Calculated properties

orthorhombic CaCdO₄Zn₂ (Amm2); r²SCAN (remark: doubtful: it includes the strain energy of another functional's geometry); energy of mixing ΔE_mix (reference states: CdZnO₂ and CaZnO₂, both in space group Cmmm) -1.082 meV atom⁻¹